Simulation summary

Ag2BeSiTe4(101) [I-42m] by DFT-r2SCAN -> γ_surf 0.34 J/m²
(BF3)(PF3) [P2_12_12_1], (201) face by r2SCAN+rVV10 -> γ_surf 0.10 J/m²